DFT results

Ba2RhAuAs2 (space group #187) | r²SCAN+rVV10 | elastic stiffness C11: 131 GPa | elastic stiffness C12: 71.6 GPa | elastic stiffness C13: 35.4 GPa | elastic stiffness C33: 95.0 GPa | elastic stiffness C44: 27.5 GPa
ordered ZnBr0.5Cl1.5 (space group #25) | r²SCAN+rVV10 | first-neighbor distance r(Zn–Cl): 2.28 Å | first-neighbor distance r(Zn–Br): 2.40 Å
KBa2V2F11 (space group #12) | r²SCAN+U | average Bader charge of K: 0.94 e | average Bader charge of Ba: 1.74 e | average Bader charge of V: 2.09 e | average Bader charge of F: -0.78 e
Ca2Ru2C3 (space group #14) | r²SCAN | average Bader charge of Ca: 1.37 e | average Bader charge of Ru: 0.34 e | average Bader charge of C: -1.14 e
La2MgMoO6 (space group #14) | r²SCAN+U shifted to the HSE06 gap | index of refraction at 589 nm along a principal axis tilted 11° from a: 2.19 | refractive index along the b axis at 589 nm: 2.28 | 589 nm refractive index for polarization 24° off the c-axis: 2.29
Li2AgPtCl8 (space group #2) | HSE06 | theoretical band gap Eg: 1.36 eV
Mo3SnN (space group Pm-3m) | r²SCAN | DOS at EF with SOC: 0.54 per eV per atom
MnIn4SnS8 (space group #160) | r²SCAN | zz component of the Mn electric-field-gradient tensor in its principal axis system: 0.16 ×10²¹ V/m² | asymmetry parameter of the electric field gradient at Mn: 0.00 | Mn quadrupolar coupling constant CQ (absolute value): 1.25 MHz | frequency of the uppermost Mn NQR line: 0.374 MHz | zz component of the Sn electric-field-gradient tensor in its principal axis system: -1.31 ×10²¹ V/m² | asymmetry parameter of the electric field gradient at Sn: 0.00